Computed values

TiRuAs (P-62m), at 2 GPa by PW91 -> mean atomic volume 15.1 Å³/atom
HfZrTa2O8 (Pm), -3% uniaxial strain along [100] by DFT-r2SCAN -> mean atomic volume 10.9 Å³/atom